orthorhombic beryllium silicon nitride in Pna21, no. 33, under biaxial strain of -1.5% in the (010) plane, other dimensions fixed | DFT-LDA | directional harmonic mean hole mass ⟨1/mh*⟩⁻¹ 0.774 m₀
Ca3SnO5 in I4/mcm, no. 140 | rev-vdW-DF2 | directional harmonic mean hole mass ⟨1/mh*⟩⁻¹ 1.931 m₀
Ba3Ga2O6 in I4/mmm, no. 139 | GGA-PBEsol | directional harmonic mean hole mass ⟨1/mh*⟩⁻¹ 1.151 m₀
CsZnP in P-6m2, no. 187, uniaxial strain ∥ [1-100]: -2.4% | vdW-DF2 | directional harmonic mean hole mass ⟨1/mh*⟩⁻¹ 0.221 m₀ | strain-induced change in total energy 3.954 meV atom⁻¹ | tension-positive uniaxial stress -1.749 GPa
Pb4Zr3O10 in I4/mmm, no. 139 | TASK | directional harmonic mean hole mass ⟨1/mh*⟩⁻¹ 0.722 m₀ | median optical transition energy 7.328 eV
Mg6TiO8 in Fm-3m, no. 225, +2% axial strain along [001] at fixed cross-section | MS1 | directional harmonic mean hole mass ⟨1/mh*⟩⁻¹ 1.999 m₀
CuAlSiTe4 in I-4 | WC (remark: doubtful) | directional harmonic mean hole mass ⟨1/mh*⟩⁻¹ 0.342 m₀
C2N2Te2Se in Pnma, no. 62, at a pressure of 1 GPa | DFT-LDA | directional harmonic mean hole mass ⟨1/mh*⟩⁻¹ 0.591 m₀
CBrN in I4mm | N12 (remark: doubtful) | directional harmonic mean hole mass ⟨1/mh*⟩⁻¹ 1.849 m₀
Rb2CaSe2O8 in R-3m, no. 166, (0001) plane strained biaxially by -1.5% | r²SCAN (remark: doubtful) | directional harmonic mean hole mass ⟨1/mh*⟩⁻¹ 3.682 m₀
Ba2CaB6O12 in R-3, no. 148 | mBJ | directional harmonic mean hole mass ⟨1/mh*⟩⁻¹ 3.123 m₀ | median optical transition energy 14.86 eV
BeCdSiO4 in I-4, no. 82 | PBEsol+D3(BJ) | directional harmonic mean hole mass ⟨1/mh*⟩⁻¹ 1.928 m₀